Task: estimate the r2SCAN+rVV10 result for the etch step (*O)2SiF2 + H2O(g) → (*O)SiF2(OH) + *OH (H2O breaking the Si-O back bond; once the site has reacted with 1 HF) on F/α-cristobalite SiO2(101) at a coverage of 4.9 nm⁻² (1.63 nm² surface cell) (remark: charges from the smooth valence density).
Answer: total QTAIM charge of the gas-derived atoms at the transition state -0.03 e and total Bader charge Q of the gas-derived atoms in the adsorbed-product structure -0.09 e

Task: estimate the r2SCAN+rVV10 result for the etch step (*N)2SnF2 + HCl(g) → (*N)SnClF2 + *NH (HCl breaking the Sn-N back bond; once the site has reacted with 1 HF; Sn in place of the reacting Si atom; the site also has a dative bond to *NH2) on β-Si3N4(0001) with 6.0 NH2 and 6.0 NH per nm² (1.50 nm² cell) (remark: charges from the smooth valence density).
Answer: total Bader charge Q of the gas-derived atoms in the adsorbed-product structure -0.10 e